Simulation summary

Calculations on a (0 1 0) slab of orthorhombic ordered W0.8Mo0.2 (Fmmm) (6.7 Å slab) with SevenNet-l3i5 (machine-learned potential) yield a surface energy γ of 3.02 J/m2.
Calculations on a (11-20) slab of rhombohedral Pb4SnTe5 (R-3m) (9.1 Å slab) with rSCAN (remark: doubtful: it includes the strain energy of another functional's geometry) yield a surface energy γ of 0.26 J/m2.
Calculations on a (10-10) slab of trigonal Zr3C2N (P-31m) (4.9 Å slab) with r²SCAN (remark: doubtful: it includes the strain energy of another functional's geometry) yield a surface energy γ of 2.88 J/m2.
With LDA, we obtain for a (1 1 0) slab of beta-zirconium monosilicide (13.9 Å slab) (remark: doubtful: it includes the strain energy of another functional's geometry) a surface energy γ of 2.82 J/m2.